Computed values

Within r²SCAN+D3(BJ), Sr₂GeO₄ [Ama2] is found to have an atomic volume of 15.3 Å^3/atom.

Experiment gives GaN (F-43m) a band gap of 3.3 eV (zincblende, 0 K). β-GaN was studied in DD-r²SCANH, where its calculated E_g equals 3.49 eV.

Within optPBE-vdW, ZnGe [Cm] (remark: doubtful: it includes the strain energy of another functional's geometry) is found to have an E_f of 0.20 eV atom⁻¹.

Within DFT-HSE06, ordered Hf₀.₅Ti₀.₅Ni₃ [P6̄m2] is found to have an atomic volume of 12.0 Å^3/atom.

Within BEEF-vdW, Ti₂HfSiC₄ [P3m1] is found to have a hole conductivity effective mass (directional harmonic mean) of 1.208 mₑ.

AlGa₃P₂Sb₂ [P3m1] (same cell size and shape as Ga₃AlAs₂Sb₂) was studied in rVV10, where its DOS near E_F (about ±0.2 eV) equals 0.057 states/eV per atom.

As₄Se₃ [R3̄m] (uniaxial strain ∥ [11̄00]: +1.5%) was studied in rev-vdW-DF2 (remark: without LO-TO splitting), where its maximum zone-center phonon frequency (no LO-TO splitting) equals 257 cm^-1.

IrB [Cmcm] (same cell size and shape as NiB) was studied in r²SCAN+rVV10+SOC, where its DOS near E_F (about ±0.2 eV) equals 0.263 states/eV per atom and its mean magnitude of the group velocity on the Fermi surface equals 6.071 10⁵ m/s.

Within DFT-r2SCAN, rutile NbO2 [P42/mnm] (on the lattice of MoO2) (remark: without LO-TO splitting) is found to have a maximum zone-center phonon frequency (no LO-TO splitting) of 659 cm^-1.

ZnSc₃C [P6₃/m] was studied in DFT-HSE06 (remark: doubtful: it includes the strain energy of another functional's geometry), where its E_f equals -0.44 eV atom⁻¹.

In₂ZrY [Fm3̄m] was studied in HISS, where its atomic volume equals 24.0 Å^3/atom.

MgTaCo2 [P4/mmm] (+1.6% biaxial strain in the (001) plane) was studied in DFT-r2SCAN, where its atomic volume equals 14.6 Å^3/atom.

Sn₂S₂SeTe [P3m1] was studied in rVV10 (remark: without LO-TO splitting), where its maximum zone-center phonon frequency (no LO-TO splitting) equals 285 cm^-1.

Within DFT-HSE06, Bi2OSe2 [Cmc21] is found to have a calculated E_g of 1.60 eV.

Within PET-MAD-S 1.6 (machine-learned potential), phi-AgIn2 [I4/mcm] (-3% biaxial strain in the (001) plane, other dimensions held) is found to have a strain-induced change in total energy of 16.61 meV/atom and a ⟨σ_∥⟩ (tension positive) of -4.260 GPa.

Within rev-vdW-DF2, Cu₂TiSi [P4/mmm] is found to have an atomic volume of 13.3 Å^3/atom.